{"compound": "orthorhombic ThPd", "space_group": "Pnma", "system": "(001)-plane biaxial strain: +1.5%, cell clamped out of plane", "method": "DFT-PBEsol", "density of states within about 0.2 eV of the Fermi energy [states/eV per atom]": 0.879, "total energy per atom referenced to zero strain [meV/atom]": 7.347, "avg. in-plane stress (+ = tension) [GPa]": 3.206}
{"compound": "tetragonal HfZrN₂", "space_group": "P4/mmm", "method": "DFT-PBE", "density of states within about 0.2 eV of the Fermi energy [states/eV per atom]": 0.311, "Fermi velocity averaged over the Fermi surface [10⁵ m/s]": 10.13, "Hill shear modulus [GPa]": 157.0, "aggregate Young's modulus Y (VRH) [GPa]": 392.3, "elastic tensor component C11 [GPa]": 467.5, "elastic tensor component C12 [GPa]": 215.0}
{"compound": "orthorhombic NiGe", "space_group": "Pnma", "system": "-0.8% uniaxial strain along [100]", "method": "DFT-PBEsol", "density of states within about 0.2 eV of the Fermi energy [states/eV per atom]": 0.299, "total energy per atom referenced to zero strain [meV/atom]": 0.572, "σ (uniaxial, tension positive) [GPa]": -1.255}
{"compound": "hexagonal AgInSn₂", "space_group": "P6̄m2", "system": "[112̄0] axis strained uniaxially by -1%", "method": "DFT (LDA)", "remark": "doubtful", "density of states within about 0.2 eV of the Fermi energy [states/eV per atom]": 0.419, "total energy per atom referenced to zero strain [meV/atom]": 0.118}
{"compound": "cubic YCo₂", "space_group": "Fd3̄m", "system": "in the ZrCo₂ lattice", "method": "DFT-PBEsol", "remark": "doubtful: the average over energy may be far from the value at the Fermi level itself, and can even change the other way", "density of states within about 0.2 eV of the Fermi energy [states/eV per atom]": 1.193}
{"compound": "Hf2NbO6", "space_group": "P-3m1", "method": "r2SCAN+rVV10", "density of states within about 0.2 eV of the Fermi energy [states/eV per atom]": 0.684}
{"compound": "trigonal SrAl₂Si₂", "space_group": "P3̄m1", "system": "pressurized to 2 GPa", "method": "AM05", "density of states within about 0.2 eV of the Fermi energy [states/eV per atom]": 0.150}
{"compound": "ScBN2", "space_group": "R-3m", "method": "DFT-PBEsol", "density of states within about 0.2 eV of the Fermi energy [states/eV per atom]": 0.020}